Calculated properties

| formula | space group | method | calculated band gap [eV] |
|---|---|---|---|
| VNbY2O8 | I-4 | GW (G₀W₀@r²SCAN) | 5.02 |